1. LaPdPtGa2 (P4/nmm, #129): r²SCAN states at the Fermi level per eV per atom of its element (La 5d) 0.84, states at the Fermi level per eV per atom of its element (La 4f) 0.096, states at the Fermi level per eV per atom of its element (Pd 4d) 0.29, states at the Fermi level per eV per atom of its element (Pt 5d) 0.23, states at the Fermi level per eV per atom of its element (Ga 4s) 0.062, states at the Fermi level per eV per atom of its element (Ga 4p) 0.61